CdTe (space group F-43m), in tension along [111], other stresses relaxed; DFT (r2SCAN); separation of the cadmium–tellurium neighbours most extended by the load at 0% applied tensile strain: 2.838 angstrom; separation of the cadmium–tellurium neighbours most extended by the load at 1% applied tensile strain: 2.847 angstrom; separation of the cadmium–tellurium neighbours most extended by the load at 2.5% applied tensile strain: 2.863 angstrom; separation of the cadmium–tellurium neighbours most extended by the load at 5% applied tensile strain: 2.896 angstrom; separation of the cadmium–tellurium neighbours most extended by the load at 7.5% applied tensile strain: 2.934 angstrom; separation of the cadmium–tellurium neighbours most extended by the load at 10% applied tensile strain: 2.985 angstrom